Simulation summary

crystal	symmetry	system	functional	remark	result
C6H5BrN2	P-1, No. 2	-	r²SCAN+D3(BJ)	-	volume per atom 12.1 A^3/atom
CdZn5S6	R3, No. 146	ε_[11-20] = +3%, uniaxial	HSE	-	volume per atom 21.0 A^3/atom
PbCd5Se4Te2	P3m1, No. 156	-	GGA-PBEsol	-	volume per atom 31.8 A^3/atom
ordered Mg0.5Cd0.5O	Pmmn, No. 59	-	SevenNet-l3i5 (machine-learned potential)	-	G_Hill 62.19 GPa; Hill-averaged Young's modulus 162.2 GPa; VRH Poisson's ratio 0.304; longitudinal wave speed cL in a polycrystal 6.071 km s⁻¹; transverse wave speed cT in a polycrystalline solid 3.222 km s⁻¹; Debye temperature from elastic constants 472.3 K
In2MoWN6	R3, No. 146	-	mBEEF	-	volume per atom 12.3 A^3/atom
ZnTiP2O8	C2/m, No. 12	-	r²SCAN	doubtful	effective mass of electrons 2.94 m₀
C2H9N4O4As	Cc	-	RS-DDH	-	calculated Eg^dir 8.382 eV
RePt2SSe5	P3m1, No. 156	-	rVV10	-	enthalpy of formation -0.21 eV/atom
CaS2	C2/c	-	mBJ	doubtful	effective mass of electrons 0.38 m₀
HfTiVSe6	P3m1, No. 156	-	r²SCAN+rVV10	-	total magnetic moment per atom 0.12 Bohr magnetons per atom
RbAgHgSe2	I-4m2, No. 119	-	HSE	-	calculated band gap 0.94 eV
MgZnPt3Si	R3m, No. 160	-	r²SCAN+D3(BJ)	-	volume per atom 15.5 A^3/atom